Simulation summary

compound & system & theory & remark & calculated change in the band gap on doping (between the host-like band edges) [eV] \\
\hline
Te-site-doped 2H-MoTe₂ (P63/mmc) with an atomic ratio As/(Te + As) of 1.56% (4.1×10²⁰ cm⁻³) & bulk layered material, ordered neutral dopants, lattice constants fixed at pristine r2SCAN+rVV10 values, SOC neglected & r2SCAN on r2SCAN+rVV10 geometries & the same calculation in HSE06 missed its lab check & -0.058 \\
InP (F-43m) with 6.25% of the P atoms replaced by Sb (1.2×10²¹ cm⁻³) & non-SOC calculation, ordered array of charge-neutral dopants, undoped r2SCAN+rVV10 cell parameters & TASK on r2SCAN geometries & the same calculation in HSE06 missed its lab check & -0.080 \\
Zn2SnO4 (P4122) with Ce on 12.5% of the Zn sites (3.1×10²¹ cm⁻³) & periodic array of neutral dopants, site beside 4 O, at the undoped r2SCAN lattice, no spin-orbit coupling & HSE06 on r2SCAN geometries & this method missed its lab check & -0.088 \\
GaSb (F-43m) with 6.25% of the Sb atoms replaced by Se (1.1×10²¹ cm⁻³) & non-SOC calculation, ordered array of charge-neutral dopants, undoped r2SCAN+rVV10 cell parameters & TASK on r2SCAN geometries & the same calculation in HSE06 missed its lab check & -0.230 \\
InP (F-43m) with Sb on 1.56% of the P sites (3.1×10²⁰ cm⁻³) & periodic array of neutral dopants, at the undoped r2SCAN+rVV10 lattice, no spin-orbit coupling & LAK on r2SCAN geometries & the same calculation in HSE06 missed its lab check & -0.034 \\
InGaZnO4 (R3m) with La on 11.1% of the Zn sites (1.4×10²¹ cm⁻³) & crystal with Ga and Zn in separate layers, periodic array of neutral dopants, at the undoped r2SCAN lattice, no spin-orbit coupling & LAK on r2SCAN geometries & the same calculation in HSE06 missed its lab check & 0.239 \\